DFT-r2SCAN predicts that As3P2SY6 [C2/m, monoclinic] has an elastic stiffness C11 of 197 GPa, an elastic stiffness C12 of 31.5 GPa, an elastic stiffness C13 of 34.5 GPa, an elastic stiffness C22 of 166 GPa, an elastic stiffness C23 of 65.7 GPa and an elastic stiffness C33 of 161 GPa.

DFT-r2SCAN predicts that Ta3W2Mo [Cmmm] has an elastic stiffness C44 of 62.8 GPa, an elastic stiffness C55 of 62.3 GPa and an elastic stiffness C66 of 95.6 GPa.

DFT-r2SCAN gives CuPt4Sn [C2/m, monoclinic] an elastic stiffness C44 of 76.8 GPa, an elastic stiffness C55 of 58.0 GPa, an elastic stiffness C66 of 68.1 GPa, an elastic stiffness C15 of 34.7 GPa, an elastic stiffness C25 of -27.8 GPa and an elastic stiffness C35 of 25.6 GPa.

DFT-r2SCAN predicts that BiF5Mg [C2/c, monoclinic] has an elastic stiffness C44 of 35.1 GPa, an elastic stiffness C55 of 53.1 GPa, an elastic stiffness C66 of 17.3 GPa, an elastic stiffness C15 of 39.9 GPa, an elastic stiffness C25 of -25.1 GPa and an elastic stiffness C35 of -23.2 GPa.